Compound; System; Functional; Remark; Result
aqueous cleavage of the Si-O bond of Si(OH)2-O in the ring Si(OH)2O(SiH2O)4 (a cluster model of SiO2) by HF2⁻ with NH4⁺; 3 further explicit waters, etchant at 1 mol/L, its parts already together, associative path; r²SCAN-D4/SMD//B3LYP-D4; "this method missed its lab check; in ωB97M-V/SMD it lies below a neighboring minimum, so is no barrier from that side"; ΔG‡(TS2, H transfer) measured from the separated reactants at 25 °C 24.0 kJ/mol
aqueous cleavage of the Ge-O bond of Ge(GeH3)3-OH (a cluster model of germanium) by acid hydrolysis with H3O⁺; 3 further explicit waters, etchant at 1 mol/L, associative path; r²SCAN-D4/SMD//B3LYP-D4; "this method missed its lab check; the vibrations don't confirm a saddle"; G(TS2) − G(separated reactants) for Ge–O bond breaking with H transfer at 25 °C 30.9 kJ/mol
Zn-O bond-breaking step in the etching of In, Ga, Zn or Sn oxide (e.g. IGZO or ITO, modeled by the Zn(OH)(H2O)2-OZn(OH)(H2O)2 cluster) by aqueous H2PO4⁻; 3 further explicit waters, etchant at 1 mol/L, a path on which the metal first binds the new group; ωB97M-V/C-PCM//B3LYP-D4; "this method missed its lab check; in ωB97M-V/SMD it lies below a neighboring minimum, so is no barrier from that side; includes the metal's uptake of water; the metal may hold too few waters; forms with a further bridge, which can be much lower, were left out"; ΔG‡(TS2, H transfer) measured from the separated reactants at 25 °C -33.0 kJ/mol
Ge–H bond of Ge(SiH3)3–H, a SiGe cluster model, cleaved by OH⁻ with N(CH3)4⁺ in water; 3 further explicit waters, etchant at 1 mol/L, its parts already together, direct path with no adduct; ωB97M-V/C-PCM//B3LYP-D4; "this method missed its lab check; in ωB97M-V/SMD it lies below a neighboring minimum, so is no barrier from that side"; ΔG‡(TS2, H transfer) measured from the separated reactants at 25 °C 111.4 kJ/mol
the aqueous cleavage of the Hf-O bond of Hf(OH)3-OZr(OH)3 (a cluster model of doped or mixed HfO2) by HF; 3 further explicit waters, etchant at 1 mol/L, a path on which the metal first binds the new group; r²SCAN-D4/SMD//B3LYP-D4; "this method missed its lab check; includes the metal's uptake of water; the metal may hold too few waters; forms with a further bridge, which can be much lower, were left out"; "free energy of the second transition state (Hf–O bond breaking) relative to the isolated reactants at 25 °C -81.9 kJ/mol; G(product complex) − G(separated reactants) at 25 °C -98.3 kJ/mol"
aqueous V-O scission with the HF/H3O⁺ pair as the etchant (VO(OH)2-OVO(OH)2 cluster for V2O5); 3 further explicit waters, etchant at 1 mol/L, its parts already together, a path on which the metal first binds the new group; ωB97M-V/C-PCM//B3LYP-D4; "this method missed its lab check; no saddle was found, so a constrained structure stands in for it; a structure keeps a stray imaginary mode; includes the metal's uptake of water; the metal may hold too few waters; forms with a further bridge, which can be much lower, were left out"; free energy of the second transition state (V–O bond breaking) relative to the isolated reactants at 25 °C 36.2 kJ/mol
the aqueous oxidation of the Si-Ge bond of SiH(OH)2-GeH3 (a cluster model of SiGe) by H2O2 with F⁻; 3 further explicit waters, etchant at 1 mol/L, its parts already together, multistep oxidation; LC-ωPBE-D3(BJ)/SMD//B3LYP-D4; "this method missed its lab check; in ωB97M-V/SMD it lies below a neighboring minimum, so is no barrier from that side"; free energy of the second transition state (Si–Ge bond breaking) relative to the isolated reactants at 25 °C 39.7 kJ/mol
H3PO4-mediated Zr–O bond scission in the ZrO2 model cluster Zr(OH)3-OZr(OH)3 in water; 3 further explicit waters, etchant at 1 mol/L, a path on which the metal first binds the new group; r²SCAN-D4/SMD//B3LYP-D4; "this method missed its lab check; includes the metal's uptake of water; the metal may hold too few waters; forms with a further bridge, which can be much lower, were left out"; "ΔG‡(TS2, H transfer) measured from the separated reactants at 25 °C -111.6 kJ/mol; ΔG(separated reactants → Zr-O cleavage TS3) at 25 °C -82.2 kJ/mol"
the aqueous cleavage of the Ge-Si bond of Ge(OH)2-Si on an edge of a ten-atom cage cut from silicon and capped with H, as on a (100) face, with Si elsewhere (a cluster model of SiGe) by F⁻; 3 further explicit waters, etchant at 1 mol/L, associative path; ωB97M-V/SMD//B3LYP-D4; "this method missed its lab check; no saddle was found, so a constrained structure stands in for it"; free energy of the second transition state (Ge–Si bond breaking) relative to the isolated reactants at 25 °C 94.6 kJ/mol
the aqueous cleavage of the Hf-O bond of Hf(OH)3-OY(OH)2(H2O) (a cluster model of doped or mixed HfO2) by H3PO4; 3 further explicit waters, etchant at 1 mol/L, a path on which the metal first binds the new group; ωB97M-V/SMD//B3LYP-D4; "this method missed its lab check; in ωB97M-V/SMD it lies below a neighboring minimum, so is no barrier from that side; includes the metal's uptake of water; the metal may hold too few waters; forms with a further bridge, which can be much lower, were left out"; ΔG‡(TS2, H transfer) measured from the separated reactants at 25 °C -167.8 kJ/mol
Ge-Ge bond oxidation of Ge(GeH3)2(OH)-GeH3 (germanium cluster model) by peracetic acid with HF in aqueous solution; 3 further explicit waters, etchant at 1 mol/L, its parts already together, multistep oxidation; ωB97M-V/SMD//B3LYP-D4; "this method missed its lab check; probably too high, as this functional overestimates saddles with a long O-O bond"; ΔG_rel(TS2) vs. separated reactants, 2 Ge-O bonds made, Ge-Ge and O-O broken, 25 °C 100.9 kJ/mol
the aqueous cleavage of the Si-Ge bond of Si(GeH3)2(OH)-GeH3 (a cluster model of SiGe) by OH⁻ with N(CH3)4⁺; 3 further explicit waters, etchant at 1 mol/L, its parts already together, associative path; PBE0-D3(BJ)/SMD//B3LYP-D4; "this method missed its lab check; in ωB97M-V/SMD it lies below a neighboring minimum, so is no barrier from that side; the vibrations don't confirm a saddle"; free energy of the second transition state (Si–Ge bond breaking) relative to the isolated reactants at 25 °C 5.6 kJ/mol